First-principles data

Cs1 K1 Pd1 Si2 [P-6m2]
functional: DFT (LDA)
remark: doubtful
directionally averaged hole effective mass (harmonic mean): 0.693 mₑ

Al3 Cd2 Fe1 Ga3 [P-62m]
functional: DFT-r2SCAN
remark: doubtful
volume per atom: 17.5 A^3/atom

Co3 Ge2 Si2 Zr1 [Pm]
functional: MACE-MPA-0 (machine-learned potential)
frequency of the lowest Γ-point optical mode (negative values denote imaginary frequencies): 85.70 1/cm

Br7 Nb3 Te1 [P3m1]
functional: r2SCAN+D3(BJ)
volume per atom: 27.2 A^3/atom

Br4 Cl2 Lu1 Y1 [C2], -0.75% biaxial strain in the (001) plane
functional: r2SCANh
calculated bandgap: 5.28 eV

Sr3GeO [Pnma], -1.2% uniaxial strain along [010]
functional: DFT-r2SCAN
calculated minimum direct band gap: 0.621 eV

Ba2 La1 O6 Ta1 [R-3], -1.5% biaxial strain in the (11-20) plane, other dimensions held
functional: DFT-r2SCAN
remark: doubtful: the cells may differ in a second way, such as a distortion that only some of them made, so their differences needn't come from the stated change
directionally averaged hole effective mass (harmonic mean): 1.500 mₑ
energy difference ΔE with respect to the unstrained lattice: 6.955 meV/atom
average of the two in-plane principal stresses (tension taken as positive): -4.353 GPa

EuCu2Ga2 [P4/nmm]
functional: PBEsol+U
magnetic moment: 1.44 μB/atom

Al1 Ge1 P1 [P3m1]
functional: DFT (LDA)
directionally averaged hole effective mass (harmonic mean): 0.161 mₑ
optical transition energy (median): 4.044 eV

ordered Zn<sub>0.5</sub>Hg<sub>0.5</sub>Se [P-4m2]
functional: PET-OMat-S (machine-learned potential)
single-crystal elastic constant C44: 27.28 GPa
Poisson's ratio ν<sub>H</sub> in the Hill approximation: 0.322
longitudinal wave velocity of the polycrystalline aggregate: 3.360 km s⁻¹
transverse acoustic velocity v<sub>T</sub> in polycrystalline form: 1.722 km s⁻¹
Debye temperature from elastic constants: 191.4 K

ordered GeS<sub>0.5</sub>Se<sub>0.5</sub> [Pmn2<sub>1</sub>], +0.8% biaxial strain in the (010) plane
functional: rev-vdW-DF2
volume per atom: 22.5 A^3/atom

CdCoOS [P4/nmm]
functional: PBEsol+DMFT
maximum long-time d-shell magnetic moment in the paramagnetic phase: 2.739 μ_B
largest instantaneous d-electron local moment: 2.786 μ_B